DFT results

With r²SCAN on r²SCAN+rVV10 geometries, we obtain for a free-standing (110) film of 12 cation layers cut from anatase (I41/amd) TiO2 (with 1 HF taken up on each face per 25 Å² cell) (remark: not checked against measurements; these methods wrongly put other TiO2 phases below rutile) an energy above the bulk rutile polymorph (P42/mnm) plus free HF at 0 K of -21.4 meV per cation and an energy of the parent bulk crystal relative to bulk rutile (P42/mnm) of -42.5 meV per cation.